r2SCAN+rVV10 run on Bi2 Hf1 O4 Se1 in P4/mmm finished: density = 10.09 g/cm³, energy above competing phases = 70 meV/atom, cohesive energy = 5.31 eV/atom
r2SCAN run on C2 Rh1 U1 in Pmmn, no spin finished: density = 12.27 g/cm³, cohesive energy = 6.65 eV/atom, states at Fermi level = 0.962 per eV per atom
PBE run on F7 K3 Si1 in R-3 finished: density = 2.51 g/cm³, energy above competing phases = 16 meV/atom, cohesive energy = 4.44 eV/atom
r2SCAN run on F8 Ge1 Pd1 in C2/c finished: density = 4.48 g/cm³, energy above competing phases = 7 meV/atom, cohesive energy = 3.44 eV/atom
r2SCAN+U run on Ba1 Co1 I1 O6 in P-31c finished: density = 5.39 g/cm³, energy above competing phases = -56 meV/atom
r2SCAN run on La2Lu3Pb3 in P63/mcm finished: density = 9.61 g/cm³, cohesive energy = 4.24 eV/atom, states at Fermi level = 0.475 per eV per atom
r2SCAN+rVV10 run on RbPaF6 in Cmme finished: density = 4.85 g/cm³, energy above competing phases = 81 meV/atom, cohesive energy = 5.42 eV/atom
r2SCAN run on KBiP2O7 in P1 finished: density = 4.14 g/cm³, energy above competing phases = 25 meV/atom, cohesive energy = 4.94 eV/atom